CoBr2 (P-3m1): theory against experiment

Cohesive energy: experiment: 2.99 eV per atom (heats of formation); 3.1 eV per atom | calculated: r2SCAN 3.11 eV/atom; r2SCAN+rVV10 3.28 eV/atom
Lattice constant a: experiment: 3.7 Å (CdI2 type (C6)) | calculated: vdW-DF-cx 3.654 Å; HSE06 3.772 Å; LAK 3.815 Å; r2SCANh 3.754 Å; MS2 3.747 Å; PBE+U 3.804 Å; PBE 3.763 Å; HSEsol 3.712 Å; r2SCAN 3.746 Å; rVV10 3.765 Å; PBE0 3.77 Å; LDA 3.535 Å; optB86b-vdW 3.688 Å; rev-vdW-DF2 3.68 Å
Lattice constant c: experiment: 6.12 Å (hexagonal, 298 K) | calculated: LAK 6.2 Å; MS2 6.476 Å; r2SCAN+U+rVV10 6.101 Å; rev-vdW-DF2 6.053 Å; rVV10 5.96 Å; PBE0 6.962 Å; PBE 6.989 Å; LDA 5.611 Å; optB88-vdW 6.014 Å; r2SCANh 6.371 Å; r2SCAN 6.389 Å; HSE06 6.95 Å; vdW-DF2 6.198 Å; r2SCAN+rVV10 6.061 Å
Density: experiment: 4.91 g/cm³ (hexagonal, 298 K); 4.909 g/cm³ (hexagonal, 298 K) | calculated: rVV10 4.913 g/cm³; r2SCAN+U+rVV10 4.9 g/cm³; rev-vdW-DF2 5.106 g/cm³; r2SCAN+rVV10 5 g/cm³; r2SCAN 4.71 g/cm³